DFT results

At the HSE06 hybrid DFT level, TaBa2TlO6 in Fm-3m shows a calculated band-gap energy of 4.0 eV.
According to GW (G₀W₀@r2SCAN), InCdAsS in R3m has a calculated band-gap energy of 1.0 eV.